First-principles data

| formula | space group | case | functional | remark | result |
|---|---|---|---|---|---|
| Cd₄Hg₃MgS₈ | P3m1, trigonal | Al-on-Hg substitution (Al_Hg) (site 3 of 3), substitution level 1/9 | DFT-r2SCAN | - | cell length a 4.155 Å; c 26.93 Å; average of the 4 shortest interatomic distances from the doping site 2.285 Å; volume change per atom -0.542 % |
| Fe3Co4 | R-3m | - | DFT-PBEsol | - | mean density of states in a window of roughly ±0.4 eV centred on EF 0.855 states/eV per atom; spin polarization around the Fermi energy -55.29 %; largest on-site spin moment 2.732 Bohr magnetons |
| perovskite LaNO₂Zr | - | P-on-N substitution (P_N), substitution level 1/8 | DFT (LDA) | doubtful: it includes the strain energy of another functional's geometry | energy of substitution 2.8 eV |
| Fe4Co | P-3m1 | Ni substituting for Fe (site 3 of 4), 12.5% Ni | DFT (LDA) | - | mean density of states in a window of roughly ±0.4 eV centred on EF 1.468 states/eV per atom; spin polarization around the Fermi energy -34.04 %; total magnetic moment per cell 21.55 Bohr magnetons; largest on-site spin moment 2.538 Bohr magnetons |